Crystal, Space group, Case, Method, Result
GaMn₂W, "Fm3̄m, cubic", "(110) slab, thickness t = 4.1 Å", PBEsol+DMFT, largest lasting moment of a d shell in the paramagnet 1.559 μB; largest instantaneous moment of a d shell 2.472 μB; mass enhancement of the quasiparticles 3.077
Ti2RhNiSb2, R3m, "neutral Ti vacancy (10-fold site), 24-atom cell", PBEsol+DMFT, largest lasting moment of a d shell in the paramagnet 0.029 μB; largest instantaneous moment of a d shell 1.623 μB